DFT results

PBEsol+U run on NpOSe (No. 129) finished: net spin moment = 1.07 μ_B/atom
r²SCAN run on V4Ni2P3 (Amm2), (010) surface, 5.2 Å film (remark: doubtful) finished: net spin moment = 0.46 μ_B/atom